## orthorhombic CdSiP<sub>2</sub> in Pna2<sub>1</sub>
HSEsol results
high-frequency relative permittivity: 9.05
wavenumber of the lowest optical phonon at the Γ point: 61 1/cm
highest phonon frequency at Γ with the non-analytical term correction: 535 1/cm

## In3AlP4 in P-43m
B3LYP results
high-frequency relative permittivity: 8.80
wavenumber of the lowest optical phonon at the Γ point: 76 1/cm
highest phonon frequency at Γ with the non-analytical term correction: 405 1/cm

## tetragonal Al<sub>2</sub>Ga<sub>2</sub>Sb<sub>3</sub>As in P-4m2
r2SCANh results
high-frequency relative permittivity: 11.11
wavenumber of the lowest optical phonon at the Γ point: 58 1/cm
highest phonon frequency at Γ with the non-analytical term correction: 356 1/cm

## monoclinic Sn<sub>2</sub>Ti<sub>5</sub>Cu<sub>7</sub>Na<sub>14</sub>O<sub>28</sub> in C2/m
HSE06, on the structure from r2SCAN+U results
high-frequency relative permittivity: 3.89

## ReAlSi in I4mm
DFT-r2SCAN results
high-frequency relative permittivity: 16.64
wavenumber of the lowest optical phonon at the Γ point: 263 1/cm
highest phonon frequency at Γ with the non-analytical term correction: 482 1/cm

## Ag2HgThTi4O12 in Immm
r2SCANh results
high-frequency relative permittivity: 6.52
wavenumber of the lowest optical phonon at the Γ point: -119 1/cm
highest phonon frequency at Γ with the non-analytical term correction: 792 1/cm

## orthorhombic SnCdNa<sub>2</sub>S<sub>4</sub> in Pmn2<sub>1</sub>
DFT-r2SCAN results
high-frequency relative permittivity: 4.06

## orthorhombic TeSeO<sub>4</sub> in Ima2
DFT-HSE06 results
high-frequency relative permittivity: 3.94
wavenumber of the lowest optical phonon at the Γ point: 35 1/cm
highest phonon frequency at Γ with the non-analytical term correction: 880 1/cm

## orthorhombic V<sub>2</sub>O<sub>5</sub> in Fdd2
DFT-r2SCAN results
high-frequency relative permittivity: 3.32
wavenumber of the lowest optical phonon at the Γ point: 22 1/cm
highest phonon frequency at Γ with the non-analytical term correction: 1102 1/cm
experiment: V2O5 (Pmmn): electronic permittivity 4

## rhombohedral Ti<sub>3</sub>AlZn<sub>3</sub>LaO<sub>12</sub> in R-3
DFT-HSE06 results
high-frequency relative permittivity: 5.08
wavenumber of the lowest optical phonon at the Γ point: 40 1/cm
highest phonon frequency at Γ with the non-analytical term correction: 770 1/cm

## monoclinic W<sub>2</sub>TiO<sub>8</sub> in C2/c
r2SCANh results
high-frequency relative permittivity: 4.88
wavenumber of the lowest optical phonon at the Γ point: 70 1/cm
highest phonon frequency at Γ with the non-analytical term correction: 1015 1/cm

## orthorhombic GaAcN<sub>2</sub> in P2<sub>1</sub>2<sub>1</sub>2<sub>1</sub>
DFT-r2SCAN results
high-frequency relative permittivity: 7.30
wavenumber of the lowest optical phonon at the Γ point: 32 1/cm
highest phonon frequency at Γ with the non-analytical term correction: 634 1/cm
mean polar phonon frequency: 185 1/cm

## tetragonal ScLaO<sub>3</sub> in I4/mcm
DFT-r2SCAN results
high-frequency relative permittivity: 4.78
wavenumber of the lowest optical phonon at the Γ point: -158 1/cm
highest phonon frequency at Γ with the non-analytical term correction: 745 1/cm

## triclinic GeSiB<sub>2</sub>As<sub>4</sub>O<sub>13</sub> in P1
DFT-HSE06 results
high-frequency relative permittivity: 2.38
wavenumber of the lowest optical phonon at the Γ point: 18 1/cm
highest phonon frequency at Γ with the non-analytical term correction: 1447 1/cm

## triclinic Ti<sub>5</sub>Mn<sub>6</sub>Ge<sub>7</sub>O<sub>30</sub> in P-1
HSE06, on the structure from r2SCAN+U results
high-frequency relative permittivity: 4.25

## cubic PaLuRa<sub>2</sub>O<sub>6</sub> in Fm-3m
PBE0 results
high-frequency relative permittivity: 3.94
wavenumber of the lowest optical phonon at the Γ point: -82 1/cm
highest phonon frequency at Γ with the non-analytical term correction: 774 1/cm